{"formula": "ZnSn3O4", "case": "sheet", "xc": "LAK", "remark": "doubtful", "electron affinity [eV]": 2.24}
{"formula": "U3Si(101)", "sg": "I4/mcm", "case": "7.3 Å thick film", "xc": "HSE06", "density of states within about 0.2 eV of the Fermi level [states/eV per atom]": 1.135}
{"formula": "YMg5(101)", "sg": "P4/mmm", "case": "6.7 Å thick film", "xc": "TM", "remark": "doubtful: it includes the strain energy of another functional's geometry", "surface energy [J/m²]": 1.05}
{"formula": "Co3Ru2(100)", "sg": "C2/m", "case": "7.2 Å thick film", "xc": "r2SCAN+rVV10", "work function [eV]": 4.70}
{"formula": "wurtz-stannite ZnAg2SiS4(110)", "case": "10.0 Å thick film", "xc": "HSE06", "ionization energy [eV]": 6.24}
{"formula": "H3OBr", "sg": "R3m", "case": "sheet, 2 layers", "xc": "rVV10", "calculated band gap [eV]": 4.28}
{"formula": "PdPt8Ca2Sr", "sg": "C2/m", "case": "neutral vacant Pt site (7-fold site), supercell size: 36 atoms, reference: pure elements", "xc": "HSE06", "remark": "doubtful: it includes the strain energy of another functional's geometry", "formation energy [eV]": 2.06}
{"formula": "Ga2AgAu7Sb2", "sg": "I4/mmm", "xc": "SCAN", "density of states within about 0.4 eV of the Fermi level [states/eV per atom]": 0.373}
{"formula": "Sn2VTiS8", "sg": "P2/m", "case": "2D slab, number of layers: 2", "xc": "r2SCAN+D3(BJ)", "cleavage energy [J/m²]": 0.33}
{"formula": "La2Rh3PtP4", "sg": "C222", "case": "Fe substituting for Rh (4-fold site), 1 in 9", "xc": "r²SCAN", "density of states within about 0.4 eV of the Fermi level [states/eV per atom]": 0.414, "spin polarisation near the Fermi level [%]": -3.33, "net spin moment of the cell [μB]": 3.42, "largest spin moment on one atom [μB]": 2.465}
{"formula": "ordered SnS1.5Se0.5", "sg": "Cm", "case": "2D slab, number of layers: 2", "xc": "r²SCAN", "remark": "doubtful", "electron effective mass [electron masses]": 0.38}
{"formula": "PdNbHf", "sg": "P4/nmm", "xc": "BEEF-vdW", "density of states within about 0.2 eV of the Fermi level [states/eV per atom]": 0.753}